Computed values

crystal & system & method & remark & result \\
\hline
the reaction HCOOH* → HCO* + OH* on Ir(100) & - & optB88-vdW//rev-vdW-DF2 & not checked against measurements & ΔE of reaction with adsorbates at infinite separation -0.69 eV \\
bare Nb(110) & reaction WCl5 → WCl4* + Cl* (dissociative adsorption), 1.23 nm² cell & RPBE//r2SCAN+rVV10 & r2SCAN+rVV10 missed its lab check on barriers; other bonds change too & backward reaction barrier 0.91 eV \\